First-principles data

We ran DFT-r2SCAN on Zr4C3As [P63/mmc] and found that its main component Vzz of the EFG tensor at As is -5.13 ×10²¹ V/m², its EFG asymmetry parameter η at the As site is 0.00, its magnitude of e²qQ/h at the As site is 38.6 MHz and its max. NQR freq. (As) is 19.3 MHz.